Relaxed structures from a DFT study of Cl2 adsorbed on Si0.5Ge0.5(100), with OH on each dimer's Si and H on its Ge, on alternate sides of the row

They can include metastable forms and reference structures, such as a clean host or a free molecule. Learned potentials proposed many of the starting structures, and made any amorphous part.

A slab (Cl2Ge28H24O4Si28), relaxed in r2SCAN+rVV10 with the first 32 atoms held:
86
Lattice="11.0667 0 0 0 11.0667 0 0 0 28" pbc="T T F"
H 3.598 0.842 5.015
H 9.121 0.841 5.006
H 4.704 1.916 5.021
H 10.257 1.954 5.036
H 0.807 3.582 5.037
H 6.372 3.599 5.017
H 1.93 4.685 5.029
H 7.483 4.721 5.046
H 9.133 6.326 5.044
H 3.584 6.371 5
H 4.724 7.489 5.036
H 10.237 7.505 5.044
H 0.831 9.102 5.049
H 6.342 9.119 5.042
H 1.928 10.234 5.017
H 7.467 10.225 5.018
Ge 2.767 0 5.959
Ge 8.3 0 5.959
Si 0 2.767 5.959
Ge 5.533 2.767 5.959
Ge 2.767 5.533 5.959
Si 8.3 5.533 5.959
Si 0 8.3 5.959
Si 5.533 8.3 5.959
Si 1.383 1.383 7.343
Ge 6.917 1.383 7.343
Si 4.15 4.15 7.343
Ge 9.683 4.15 7.343
Si 1.383 6.917 7.343
Si 6.917 6.917 7.343
Ge 4.15 9.683 7.343
Ge 9.683 9.683 7.343
Si 2.722 2.81 8.674
Si 0.048 5.518 8.703
Ge 5.536 5.529 8.721
Ge 2.754 8.275 8.742
Si 8.258 8.305 8.688
Si 5.548 11.051 8.714
Ge 0.002 0.039 8.762
Ge 8.333 2.737 8.786
Ge 4.118 1.391 9.985
Ge 9.664 6.905 9.992
Si 1.367 4.136 10.131
Si 6.935 4.157 10.061
Si 1.395 9.692 10.064
Si 9.718 1.394 10.224
Ge 4.162 6.914 10.218
Ge 6.907 9.671 10.164
Ge 5.531 2.779 11.377
Si 8.285 5.535 11.356
Ge 11.052 8.32 11.388
Si 2.777 11.051 11.352
Si 0.034 2.77 11.565
Ge 2.723 5.497 11.619
Si 5.54 8.304 11.625
Ge 8.339 11.063 11.634
Si 1.462 1.3 12.796
Si 6.985 6.838 12.825
Si 4.088 9.761 12.829
Ge 6.833 1.436 12.937
Ge 9.64 4.231 12.852
Si 9.76 9.611 12.929
Ge 4.213 4.085 12.96
Ge 1.285 6.976 12.956
Si 0.512 10.604 14.043
Si 5.008 0.428 14.112
Ge 3.266 2.163 14.136
Si 6.048 5.094 14.121
Ge 8.786 7.769 14.121
Ge 2.272 8.881 14.123
Ge 7.772 3.334 14.154
Si 10.519 6.024 14.166
H 8.318 8.121 15.544
O 0.056 0.048 15.584
H 2.818 2.485 15.576
H 8.176 2.987 15.599
O 5.582 5.544 15.646
H 2.675 8.565 15.57
O 5.371 10.929 15.629
O 10.831 5.454 15.68
H 0.665 0.652 16.023
H 6.125 6.2 16.092
H 5.885 0.441 16.197
H 10.896 6.085 16.408
Cl 10.828 9.176 17.094
Cl 10.588 7.523 18.26

A slab (Cl2Ge28H24O4Si28), relaxed in r2SCAN+rVV10 with the first 32 atoms held:
86
Lattice="11.0667 0 0 0 11.0667 0 0 0 28" pbc="T T F"
H 3.598 0.842 5.015
H 9.121 0.841 5.006
H 4.704 1.916 5.021
H 10.257 1.954 5.036
H 0.807 3.582 5.037
H 6.372 3.599 5.017
H 1.93 4.685 5.029
H 7.483 4.721 5.046
H 9.133 6.326 5.044
H 3.584 6.371 5
H 4.724 7.489 5.036
H 10.237 7.505 5.044
H 0.831 9.102 5.049
H 6.342 9.119 5.042
H 1.928 10.234 5.017
H 7.467 10.225 5.018
Ge 2.767 0 5.959
Ge 8.3 0 5.959
Si 0 2.767 5.959
Ge 5.533 2.767 5.959
Ge 2.767 5.533 5.959
Si 8.3 5.533 5.959
Si 0 8.3 5.959
Si 5.533 8.3 5.959
Si 1.383 1.383 7.343
Ge 6.917 1.383 7.343
Si 4.15 4.15 7.343
Ge 9.683 4.15 7.343
Si 1.383 6.917 7.343
Si 6.917 6.917 7.343
Ge 4.15 9.683 7.343
Ge 9.683 9.683 7.343
Si 2.724 2.808 8.674
Si 0.049 5.517 8.702
Ge 5.538 5.528 8.722
Ge 2.754 8.274 8.741
Si 8.256 8.307 8.688
Si 5.546 11.053 8.715
Ge -0.001 0.042 8.761
Ge 8.332 2.737 8.787
Ge 4.116 1.39 9.991
Ge 9.664 6.906 9.986
Si 1.367 4.132 10.13
Si 6.932 4.154 10.068
Si 1.396 9.695 10.057
Si 9.713 1.394 10.226
Ge 4.166 6.915 10.216
Ge 6.906 9.675 10.165
Ge 5.533 2.771 11.39
Si 8.289 5.536 11.354
Ge 11.049 8.327 11.374
Si 2.771 11.05 11.355
Ge 8.333 0 11.641
Si 0.036 2.764 11.564
Ge 2.729 5.495 11.611
Si 5.537 8.31 11.626
Si 1.449 1.287 12.802
Ge 9.64 4.226 12.848
Si 6.994 6.851 12.821
Si 4.085 9.764 12.835
Ge 1.294 6.985 12.929
Si 9.765 9.614 12.921
Ge 6.823 1.426 12.964
Ge 4.205 4.081 12.966
Si 4.984 0.429 14.143
Ge 3.243 2.164 14.141
Si 6.066 5.088 14.086
Si 10.539 6.024 14.134
Ge 8.806 7.769 14.115
Ge 2.259 8.888 14.117
Si 0.489 10.608 14.077
Ge 7.782 3.327 14.159
H 8.365 8.12 15.549
H 2.771 2.489 15.571
H 8.194 3.012 15.605
O 5.609 5.591 15.626
H 2.655 8.541 15.564
O 0.017 11.054 15.603
O 10.882 5.477 15.661
O 5.314 10.915 15.652
H 0.584 0.609 16.068
H 6.216 6.191 16.074
H 0.329 6.059 16.228
H 5.385 0.48 16.378
Cl 5.255 3.618 17.096
Cl 4.972 1.941 18.214

A slab (Cl2Ge28H24O4Si28), relaxed in r2SCAN+rVV10 with the first 32 atoms held:
86
Lattice="11.0667 0 0 0 11.0667 0 0 0 28" pbc="T T F"
H 3.598 0.842 5.015
H 9.121 0.841 5.006
H 4.704 1.916 5.021
H 10.257 1.954 5.036
H 0.807 3.582 5.037
H 6.372 3.599 5.017
H 1.93 4.685 5.029
H 7.483 4.721 5.046
H 9.133 6.326 5.044
H 3.584 6.371 5
H 4.724 7.489 5.036
H 10.237 7.505 5.044
H 0.831 9.102 5.049
H 6.342 9.119 5.042
H 1.928 10.234 5.017
H 7.467 10.225 5.018
Ge 2.767 0 5.959
Ge 8.3 0 5.959
Si 0 2.767 5.959
Ge 5.533 2.767 5.959
Ge 2.767 5.533 5.959
Si 8.3 5.533 5.959
Si 0 8.3 5.959
Si 5.533 8.3 5.959
Si 1.383 1.383 7.343
Ge 6.917 1.383 7.343
Si 4.15 4.15 7.343
Ge 9.683 4.15 7.343
Si 1.383 6.917 7.343
Si 6.917 6.917 7.343
Ge 4.15 9.683 7.343
Ge 9.683 9.683 7.343
Si 2.724 2.809 8.674
Si 0.047 5.518 8.703
Ge 5.539 5.526 8.722
Ge 2.755 8.275 8.742
Si 8.256 8.308 8.688
Si 5.547 11.052 8.714
Ge 11.065 0.043 8.76
Ge 8.333 2.738 8.789
Ge 4.12 1.392 9.989
Ge 9.661 6.907 9.989
Si 1.363 4.131 10.128
Si 6.934 4.155 10.071
Si 1.394 9.697 10.057
Si 9.716 1.395 10.228
Ge 4.167 6.913 10.215
Ge 6.909 9.678 10.166
Si 2.769 11.056 11.35
Ge 5.537 2.769 11.392
Si 8.283 5.543 11.36
Ge 11.047 8.329 11.377
Ge 8.337 0.003 11.645
Si 0.033 2.768 11.571
Ge 2.729 5.487 11.605
Si 5.544 8.307 11.621
Si 1.457 1.296 12.809
Si 6.984 6.848 12.833
Si 4.088 9.764 12.813
Ge 9.632 4.229 12.853
Ge 1.29 6.972 12.921
Si 9.762 9.614 12.93
Ge 6.835 1.433 12.971
Ge 4.208 4.08 12.959
Si 4.999 0.411 14.129
Ge 3.265 2.159 14.144
Si 6.035 5.104 14.115
Si 10.535 6.025 14.139
Ge 8.8 7.769 14.123
Ge 2.279 8.866 14.099
Si 0.52 10.584 14.051
Ge 7.762 3.354 14.164
H 2.816 2.49 15.582
H 8.173 3.065 15.614
O 5.556 5.551 15.638
H 8.37 8.128 15.558
H 2.662 8.545 15.554
O 5.313 10.86 15.625
O 0.128 11.003 15.631
O 10.884 5.48 15.664
H 0.734 0.545 16.067
H 6.144 6.139 16.12
H 5.884 0.29 16.226
H 0.322 6.067 16.233
Cl 9.044 0.506 16.769
Cl 7.388 1.08 17.793

A slab (Cl2Ge28H24O4Si28), relaxed in r2SCAN+rVV10 with the first 32 atoms held:
86
Lattice="11.0667 0 0 0 11.0667 0 0 0 28" pbc="T T F"
H 3.598 0.842 5.015
H 9.121 0.841 5.006
H 4.704 1.916 5.021
H 10.257 1.954 5.036
H 0.807 3.582 5.037
H 6.372 3.599 5.017
H 1.93 4.685 5.029
H 7.483 4.721 5.046
H 9.133 6.326 5.044
H 3.584 6.371 5
H 4.724 7.489 5.036
H 10.237 7.505 5.044
H 0.831 9.102 5.049
H 6.342 9.119 5.042
H 1.928 10.234 5.017
H 7.467 10.225 5.018
Ge 2.767 0 5.959
Ge 8.3 0 5.959
Si 0 2.767 5.959
Ge 5.533 2.767 5.959
Ge 2.767 5.533 5.959
Si 8.3 5.533 5.959
Si 0 8.3 5.959
Si 5.533 8.3 5.959
Si 1.383 1.383 7.343
Ge 6.917 1.383 7.343
Si 4.15 4.15 7.343
Ge 9.683 4.15 7.343
Si 1.383 6.917 7.343
Si 6.917 6.917 7.343
Ge 4.15 9.683 7.343
Ge 9.683 9.683 7.343
Si 2.724 2.808 8.675
Si 0.047 5.518 8.702
Ge 5.539 5.529 8.721
Ge 2.755 8.276 8.741
Si 8.257 8.305 8.69
Si 5.547 11.051 8.715
Ge 0.001 0.041 8.761
Ge 8.333 2.736 8.785
Ge 4.118 1.389 9.991
Ge 9.663 6.904 9.991
Si 1.366 4.133 10.129
Si 6.937 4.155 10.063
Si 1.398 9.695 10.06
Si 9.712 1.39 10.225
Ge 4.17 6.919 10.214
Ge 6.905 9.672 10.167
Ge 5.538 2.773 11.382
Si 8.286 5.533 11.36
Ge 11.049 8.328 11.377
Si 2.776 11.049 11.359
Si 0.03 2.764 11.561
Ge 2.73 5.5 11.603
Si 5.543 8.306 11.634
Ge 8.335 11.059 11.642
Si 1.44 1.286 12.796
Si 6.991 6.838 12.832
Si 4.087 9.759 12.846
Ge 4.221 4.099 12.947
Ge 9.636 4.217 12.852
Ge 1.297 6.983 12.928
Si 9.763 9.608 12.929
Ge 6.834 1.432 12.958
Si 4.967 0.467 14.108
Ge 3.234 2.194 14.108
Si 6.051 5.096 14.126
Si 10.543 6.015 14.129
Ge 8.812 7.752 14.113
Ge 2.253 8.888 14.124
Si 0.485 10.612 14.079
Ge 7.771 3.332 14.171
O 0.01 0.003 15.597
H 2.824 2.496 15.566
H 8.18 2.988 15.613
O 5.57 5.554 15.645
H 8.391 8.062 15.556
H 2.65 8.543 15.572
O 5.25 0.002 15.693
O 10.883 5.469 15.656
H 0.545 0.662 16.048
H 6.125 6.192 16.104
H 0.227 6.091 16.263
H 5.111 0.683 16.357
Cl 7.437 10.37 16.928
Cl 9.02 9.814 18.044

A slab (Cl2Ge28H24O4Si28), relaxed in r2SCAN+rVV10 with the first 32 atoms held:
86
Lattice="11.0667 0 0 0 11.0667 0 0 0 28" pbc="T T F"
H 3.598 0.842 5.015
H 9.121 0.841 5.006
H 4.704 1.916 5.021
H 10.257 1.954 5.036
H 0.807 3.582 5.037
H 6.372 3.599 5.017
H 1.93 4.685 5.029
H 7.483 4.721 5.046
H 9.133 6.326 5.044
H 3.584 6.371 5
H 4.724 7.489 5.036
H 10.237 7.505 5.044
H 0.831 9.102 5.049
H 6.342 9.119 5.042
H 1.928 10.234 5.017
H 7.467 10.225 5.018
Ge 2.767 0 5.959
Ge 8.3 0 5.959
Si 0 2.767 5.959
Ge 5.533 2.767 5.959
Ge 2.767 5.533 5.959
Si 8.3 5.533 5.959
Si 0 8.3 5.959
Si 5.533 8.3 5.959
Si 1.383 1.383 7.343
Ge 6.917 1.383 7.343
Si 4.15 4.15 7.343
Ge 9.683 4.15 7.343
Si 1.383 6.917 7.343
Si 6.917 6.917 7.343
Ge 4.15 9.683 7.343
Ge 9.683 9.683 7.343
Si 5.54 0 8.709
Si 2.75 2.801 8.672
Si 0.034 5.522 8.698
Ge 5.527 5.536 8.727
Ge 2.751 8.28 8.743
Si 8.266 8.283 8.686
Ge -0.001 0.04 8.766
Ge 8.336 2.735 8.789
Ge 4.148 1.408 10.033
Ge 9.649 6.882 10.03
Si 1.382 4.142 10.077
Si 6.932 4.158 10.06
Si 1.395 9.696 10.069
Ge 6.893 9.66 10.108
Si 9.715 1.394 10.233
Ge 4.151 6.921 10.228
Si 2.769 0.001 11.364
Ge 5.573 2.823 11.449
Si 8.231 5.516 11.409
Ge 11.052 8.314 11.391
Si 0.087 2.787 11.515
Ge 2.687 5.495 11.599
Si 5.532 8.345 11.604
Ge 8.314 11.008 11.585
Si 1.452 1.304 12.811
Ge 9.723 4.264 12.811
Si 6.968 6.909 12.833
Si 4.061 9.769 12.84
Ge 6.806 1.341 12.949
Si 9.765 9.614 12.912
Ge 4.158 4.097 12.958
Ge 1.287 6.989 12.971
H 9.775 1.31 13.797
Ge 8.712 2.416 14.026
Ge 8.792 7.793 14.136
Ge 2.236 8.906 14.144
Si 0.486 10.622 14.091
Si 4.956 0.421 14.161
Ge 3.236 2.182 14.168
Si 5.49 5.657 14.165
Si 10.529 6.047 14.19
O 4.412 6.634 14.928
H 4.739 7.336 15.501
H 2.801 2.53 15.599
Cl 6.612 4.672 15.616
H 8.349 8.166 15.559
H 2.615 8.613 15.6
O 10.929 5.554 15.708
O 5.333 10.893 15.658
O 0.2 10.998 15.671
H 10.641 0.639 15.877
H 10.381 4.869 16.107
Cl 8.997 2.487 16.243
H 5.739 0.427 16.289

A slab (Cl2Ge28H24O4Si28), relaxed in r2SCAN+rVV10 with the first 32 atoms held:
86
Lattice="11.0667 0 0 0 11.0667 0 0 0 28" pbc="T T F"
H 3.598 0.842 5.015
H 9.121 0.841 5.006
H 4.704 1.916 5.021
H 10.257 1.954 5.036
H 0.807 3.582 5.037
H 6.372 3.599 5.017
H 1.93 4.685 5.029
H 7.483 4.721 5.046
H 9.133 6.326 5.044
H 3.584 6.371 5
H 4.724 7.489 5.036
H 10.237 7.505 5.044
H 0.831 9.102 5.049
H 6.342 9.119 5.042
H 1.928 10.234 5.017
H 7.467 10.225 5.018
Ge 2.767 0 5.959
Ge 8.3 0 5.959
Si 0 2.767 5.959
Ge 5.533 2.767 5.959
Ge 2.767 5.533 5.959
Si 8.3 5.533 5.959
Si 0 8.3 5.959
Si 5.533 8.3 5.959
Si 1.383 1.383 7.343
Ge 6.917 1.383 7.343
Si 4.15 4.15 7.343
Ge 9.683 4.15 7.343
Si 1.383 6.917 7.343
Si 6.917 6.917 7.343
Ge 4.15 9.683 7.343
Ge 9.683 9.683 7.343
Si 2.744 2.8 8.674
Si 0.035 5.52 8.699
Ge 5.532 5.538 8.725
Ge 2.751 8.282 8.742
Si 8.265 8.278 8.687
Si 5.54 11.061 8.71
Ge 0.001 0.045 8.765
Ge 8.336 2.738 8.788
Ge 4.141 1.402 10.027
Ge 9.65 6.877 10.03
Si 1.374 4.138 10.087
Si 6.939 4.166 10.06
Ge 6.888 9.647 10.112
Si 1.402 9.705 10.067
Si 9.716 1.399 10.232
Ge 4.156 6.926 10.223
Si 2.773 0 11.38
Ge 5.56 2.829 11.423
Si 8.24 5.515 11.425
Ge 11.046 8.33 11.373
Si 0.074 2.789 11.538
Ge 2.692 5.504 11.585
Si 5.524 8.34 11.623
Ge 8.309 11.01 11.566
Si 1.449 1.308 12.821
Si 6.964 6.902 12.846
Ge 6.804 1.351 12.9
Ge 4.149 4.103 12.941
Ge 9.704 4.25 12.863
Ge 1.286 7.001 12.938
Si 9.758 9.624 12.897
Si 4.068 9.775 12.871
H 9.745 1.336 13.955
Ge 8.636 2.419 14.07
Ge 8.793 7.806 14.127
Ge 2.221 8.913 14.139
Si 0.472 10.624 14.085
Si 4.985 0.446 14.161
Ge 3.244 2.186 14.161
Si 5.668 5.457 14.174
Si 10.536 6.067 14.173
O 6.591 4.35 14.97
H 2.816 2.546 15.591
Cl 4.691 6.608 15.599
H 8.368 8.178 15.556
H 2.565 8.603 15.6
O 10.873 5.521 15.695
O 0.182 10.967 15.676
O 5.411 10.998 15.669
H 7.08 4.585 15.766
H 10.592 0.577 15.883
H 5.977 0.514 16.186
Cl 8.563 2.435 16.29
H 0.309 6.097 16.277

A slab (Ge28H24O4Si28), relaxed in r2SCAN+rVV10 with the first 32 atoms held:
84
Lattice="11.0667 0 0 0 11.0667 0 0 0 28" pbc="T T F"
H 3.598 0.842 5.015
H 9.121 0.841 5.006
H 4.704 1.916 5.021
H 10.257 1.954 5.036
H 0.807 3.582 5.037
H 6.372 3.599 5.017
H 1.93 4.685 5.029
H 7.483 4.721 5.046
H 9.133 6.326 5.044
H 3.584 6.371 5
H 4.724 7.489 5.036
H 10.237 7.505 5.044
H 0.831 9.102 5.049
H 6.342 9.119 5.042
H 1.928 10.234 5.017
H 7.467 10.225 5.018
Ge 2.767 0 5.959
Ge 8.3 0 5.959
Si 0 2.767 5.959
Ge 5.533 2.767 5.959
Ge 2.767 5.533 5.959
Si 8.3 5.533 5.959
Si 0 8.3 5.959
Si 5.533 8.3 5.959
Si 1.383 1.383 7.343
Ge 6.917 1.383 7.343
Si 4.15 4.15 7.343
Ge 9.683 4.15 7.343
Si 1.383 6.917 7.343
Si 6.917 6.917 7.343
Ge 4.15 9.683 7.343
Ge 9.683 9.683 7.343
Si 2.744 2.801 8.676
Si 0.033 5.516 8.698
Ge 5.537 5.531 8.715
Ge 2.747 8.286 8.735
Si 8.263 8.286 8.691
Si 5.547 11.062 8.722
Ge 11.062 0.048 8.761
Ge 8.339 2.731 8.795
Ge 4.146 1.414 10.04
Ge 9.65 6.882 10.028
Si 1.347 4.11 10.085
Si 6.936 4.171 10.064
Si 1.398 9.708 10.057
Ge 6.921 9.675 10.137
Si 9.717 1.387 10.243
Ge 4.165 6.923 10.195
Si 8.287 5.471 11.423
Ge 11.044 8.338 11.368
Si 2.769 11.065 11.367
Ge 5.623 2.794 11.457
Ge 2.663 5.522 11.524
Si 0.044 2.78 11.564
Si 5.524 8.339 11.589
Ge 8.308 11.058 11.633
Si 1.435 1.284 12.821
Si 7.008 6.927 12.813
Si 4.094 9.782 12.838
Ge 4.044 4.066 12.906
Ge 9.616 4.124 12.924
Ge 1.277 6.984 12.915
Si 9.763 9.62 12.913
Ge 6.951 1.476 13.04
Si 5.732 5.32 13.924
Si 5.058 0.446 14.107
Si 10.539 5.983 14.12
Ge 8.838 7.769 14.135
Ge 2.279 8.865 14.112
Si 0.51 10.575 14.093
Ge 3.249 2.125 14.16
H 9.518 1.645 14.631
Ge 8.396 2.762 14.63
O 6.164 4.794 15.378
H 7.011 4.287 15.531
H 2.837 2.526 15.584
H 8.378 8.127 15.557
H 2.674 8.505 15.553
O 5.376 10.944 15.631
O 10.913 5.48 15.653
O 0.236 10.926 15.687
H 10.663 0.567 15.835
H 5.862 0.465 16.216
H 0.216 6.128 16.258
